When the cobalt germanide Co<sub>7</sub>Ge<sub>4</sub> (P-6m2, hexagonal) (+1.5% biaxial strain parallel to (0001)) is calculated with AM05, the N(E) within ~0.4 eV of E<sub>F</sub> is 1.134 states/eV per atom, the spin polarisation near the Fermi level is -29.62 % and the maximum spin magnetic moment on a single atom is 0.993 μB.
When intermetallic NbMoCo (Ima2, orthorhombic) is calculated with DFT-PBEsol, the theoretical density is 9.567 g/cc, the mean nearest-neighbor separation is 2.502 Å, the unit-cell edge length a is 4.825 Å, the lattice constant b is 5.967 Å, the c lattice constant is 5.975 Å and the average of the 15 shortest interatomic distances from the Nb site is 2.907 Å.
When TiSiO<sub>4</sub> (F-43m, cubic) (at a pressure of 3 GPa) is calculated with DFT-PBEsol, the calculated direct gap E<sub>g</sub>,dir is 4.473 eV.
When a free-standing 2D crystal of TiSSe (in-plane ε<sub>xx</sub> = ε<sub>yy</sub> = +1%) is calculated with DFT (LDA), the vacuum work function is 5.65 eV.
We ran MACE-MPA-0 (machine-learned potential) on intermetallic MnFe<sub>2</sub>Co (Pmmm, orthorhombic) (under uniaxial strain of -1.5% in the [100] direction) and found that its volume is 11.6 Å³/atom.
We ran DFT-PBE on the yttrium indium aluminum phosphide YInAlP<sub>3</sub> (I4mm, tetragonal) and found that its ΔH<sub>f</sub> is -0.56 eV/atom.
We ran DFT-PBE on ordered Mg<sub>0.4</sub>Zn<sub>0.6</sub>S<sub>0.8</sub>Se<sub>0.2</sub> (R3m, rhombohedral) (+4.5% biaxial strain parallel to (0001), zero out-of-plane strain) and found that its effective mass of electrons is 0.17 m_0.
We ran DFT (r2SCAN) on Pd6AlBBi (P-6) (-1.2% uniaxial strain along [0001]) and found that its N(E) within ~0.2 eV of E<sub>F</sub> is 0.292 states/eV per atom, its strain-induced change in total energy is 0.724 meV atom⁻¹ and its σ (uniaxial, tension positive) is -1.410 GPa.